First-principles data

crystal  space group  system  functional  remark  result  experiment
GaAs  F-43m  under [100] uniaxial compressive stress  r2SCAN  on a k-mesh that may miss the band edges  calculated band gap (at 0% compressive strain) 0.91 eV; calculated band gap (at 0.8% compressive strain) 0.89 eV; calculated band gap (at 2% compressive strain) 0.86 eV; calculated band gap (at 4% compressive strain) 0.81 eV; calculated band gap (at 6% compressive strain) 0.75 eV; calculated band gap (at 8% compressive strain) 0.65 eV  -
the Σ3 (22-1)/(001)[1-10] asymmetric tilt grain boundary in rock-salt MgO  -  -  HSE06  from thin grains and few k-points, so it can be tenths of an eV off; the two grains' band edges are offset, which narrows the gap  calculated band gap 4.59 eV; highest occupied level relative to the bulk valence band maximum -0.05 eV; lowest empty level relative to the bulk conduction band minimum -1.25 eV  -
InP  F-43m  [11-2] shear on (111) at fixed hydrostatic p = 4 GPa, other σ_ij relaxed, σ and ε taken with respect to the unsheared state at p  r2SCAN  on a coarse k-mesh that may miss the band edges  band gap (at r2SCAN's highest stress) 0.00 eV  -
Ge  Fd-3m  under negative hydrostatic pressure  HSE06 on r²SCAN geometries  on a coarse k-mesh that may miss the band edges  band gap (at r2SCAN's highest stress) 0.00 eV  -
SiC  F-43m  stretched along [111], otherwise unconstrained  HSE06 on r²SCAN geometries  on a coarse k-mesh that may miss the band edges  band gap (at r2SCAN's highest stress) 2.31 eV  -
free-standing monolayer SnSe (puckered)  -  -  HSE06  -  calculated band gap 1.60 eV  -
LiF  Fm-3m  mode I cleavage on (100), cleavage across an interplanar gap of 1.99 Å, exposing Li and F atoms on each side  r2SCAN  on a k-mesh that may miss the band edges  calculated band gap (at a rigid opening of 0.15 Å) 10.16 eV; calculated band gap (at a rigid opening of 0.3 Å) 9.89 eV; calculated band gap (at a rigid opening of 0.45 Å) 9.52 eV; calculated band gap (at a rigid opening of 0.6 Å) 9.13 eV; calculated band gap (at a rigid opening of 0.8 Å) 8.66 eV; calculated band gap (at a rigid opening of 1.05 Å) 8.16 eV  -
Si  Fd-3m  cleavage on the (211) plane, a cut that shares one atomic plane's atoms between the two sides  r2SCAN  this cut was chosen for its relaxed work, and a flat one may break fewer bonds; on a k-mesh that may miss the band edges  calculated band gap (at a rigid opening of 1.05 Å) 0.13 eV; calculated band gap (at a rigid opening of 1.4 Å) 0.00 eV; calculated band gap (at a rigid opening of 1.9 Å) 0.00 eV; calculated band gap (at a rigid opening of 2.6 Å) 0.00 eV; calculated band gap (at a rigid opening of 3.6 Å) 0.00 eV  -
Σ29 (423)[11-2] symmetric tilt grain boundary in diamond-cubic C  -  -  HSE06  from thin grains and few k-points, so it can be tenths of an eV off  calculated band gap 5.72 eV; highest occupied level relative to the bulk valence band maximum -0.21 eV; lowest empty level relative to the bulk conduction band minimum 0.16 eV  -
LiNbO3  R3c  structure type LiNbO3, uniaxial strain ⊥ (0001), laterally clamped  HSE06 on r²SCAN geometries  past the first instability in r2SCAN; on a coarse k-mesh that may miss the band edges  band gap (at r2SCAN's highest stress) 5.15 eV  -
HfO2  P2_1/c  laterally constrained uniaxial deformation normal to (100), baddeleyite structure, a < b < c, monoclinic angle β = 100°  HSE06 on r²SCAN geometries  past the first instability in r2SCAN; on a coarse k-mesh that may miss the band edges  band gap (at r2SCAN's highest stress) 4.98 eV  -
PbTe  Fm-3m  cleavage on the (110) plane, cut between atomic planes 2.31 Å apart, with Pb and Te outermost on both sides  r2SCAN  on a k-mesh that may miss the band edges  calculated band gap (at a rigid opening of 0.15 Å) 1.10 eV; calculated band gap (at a rigid opening of 0.3 Å) 1.08 eV; calculated band gap (at a rigid opening of 0.45 Å) 1.05 eV; calculated band gap (at a rigid opening of 0.6 Å) 1.01 eV; calculated band gap (at a rigid opening of 0.66 Å) 0.99 eV; calculated band gap (at a rigid opening of 0.8 Å) 0.94 eV  -
WC  P-6m2  free-standing 0.46 nm diameter [10-10] nanowire, 8 atoms per repeat, as W4C4  PBEsol + non-self-consistent spin-orbit coupling on rescaled r²SCAN geometries  partly reconstructed from the ideal cut  calculated band gap 0.39 eV  undoped WC (P-6m2): band gap = 0 eV (a metal, no gap)
ZnO  P6_3mc  wurtzite, uniaxial tension along [2-1-10], all other stress components relaxed  HSE06 on r²SCAN geometries  on a coarse k-mesh that may miss the band edges  band gap (at r2SCAN's highest stress) 2.38 eV  -
AlN  P6_3mc  ordered alloy with Cd substituting for 1 of 8 Al atoms, wurtzite, charge-neutral Al7CdN8 supercell, space group P3m1, (10-10)[-12-10] shear, other stress components relaxed  HSE06 on r²SCAN geometries  on a coarse k-mesh that may miss the band edges  band gap (from the highest filled to the lowest empty level, so zero if the guest adds carriers, at r2SCAN's highest stress) 0.00 eV  -
Al2O3  R-3c  corundum phase, under uniaxial tensile stress in the [2-1-10] direction  HSE06 on r²SCAN geometries  past the first instability in r2SCAN; on a coarse k-mesh that may miss the band edges  band gap (at r2SCAN's highest stress) 5.71 eV  -